DFT (PBEsol) gives Tl2SbBr in P-6m2 a density of electronic states g(E) within roughly 0.2 eV on either side of the Fermi level of 0.269 states/eV per atom.
DFT (PBE) predicts that In2Al5N7 in I-4m2 has a theoretical direct band gap of 1.776 eV.